Simulation summary

We ran scalar-relativistic r2SCAN on a pair of neutral Sr and Ir atoms in vacuum (lowest-lying state found, unrestricted orbitals) and found that its expectation value of the total spin-squared operator S² at r = 0.35 Å is 3.77, its expectation value of the total spin-squared operator S² at r = 0.4 Å is 3.77, its expectation value of the total spin-squared operator S² at r = 0.45 Å is 0.76, its expectation value of the total spin-squared operator S² at r = 0.5 Å is 0.76, its expectation value of the total spin-squared operator S² at r = 0.6 Å is 0.75 and its expectation value of the total spin-squared operator S² at r = 0.7 Å is 0.75.
We ran r²SCAN on a Zn atom (bonded to 4 O at 1.90 to 2.10 Å) in amorphous InGaZnO4 (cooled at 3 K/ps) (defect-free, quenched sample 3) (remark: such values missed their lab check; a learned potential made the glass) and found that its ⁶⁷Zn quadrupole coupling constant (C_Q) is 25.1 MHz and its quadrupolar asymmetry parameter η_Q is 0.61.
We ran r2SCAN+rVV10 on polar orthorhombic (Pca21) Hf0.5Zr0.5O2 with Ti on 6.25% of the cation sites ((001) film at -3% biaxial strain, one quasi-random Hf15Zr15Ti2O64 cell, uniform polarization reversal with the polar and spacer layers swapping roles) (remark: this method missed its lab check; real films switch at far lower fields) and found that its intrinsic coercive field from the maximum slope of the switching path, forward is 16.9 MV/cm and its intrinsic switching field from the maximum slope of the energy path, backward is 17.2 MV/cm.
When a Rh substitutional on In (Rh_In) in cubic indium arsenide [F-43m, #216] is calculated with HSE06 (remark: spin-orbit coupling matters here, and is left out; less sure for a partly filled d or f shell; a lower state may be missing; this method missed its lab check), the ε(+/0) − E_v is 0.30 eV and the donor ionization energy (+/0) is 0.12 eV.
We ran r2SCAN+rVV10 on one Ta atom on free-standing monolayer h-BN with a single B vacancy whose 3 rim atoms are replaced by O (where it lands) (remark: this method missed its lab check) and found that its distance from the sheet's mid-plane is 1.57 Å.
When Sn on Hf's site in monoclinic HfO2 [P21/c] (net spin 0 μB at charge 0 and 1 μB at charge -1) is calculated with DD-r2SCAN (remark: one charge is never the lowest (negative U); the host also self-traps holes; such values missed their lab check), the emission linewidth at 0 K for hole capture by the -1 charge state is 0.64 eV.
When the dissociation of an isolated OsOCl2 molecule into OsOCl and Cl⁻ upon capture of a free electron is calculated with r2SCAN-D4//ωB97X-D3(BJ) (remark: not checked against measurements; includes a large, rough spin-orbit shift), the thermodynamic threshold energy at 0 K is 0.26 eV.
When the electron-impact fragmentation of GaF3(CO) gas into the anion GaF3⁻ and the cation CO⁺ is calculated with CCSD(T)//ωB97X-D3(BJ) (remark: not checked against measurements), the thermodynamic threshold energy at 0 K is 12.73 eV.